First-principles data

diffusion of the pair of substitutional In and a vacancy on Ni sites along the Σ5 (310)[001] symmetric tilt grain boundary in CsCl-type NiAl by r²SCAN (remark: not checked against measurements) → segregation energy relative to the same defect in bulk NiAl (negative = favourable) -2.67 eV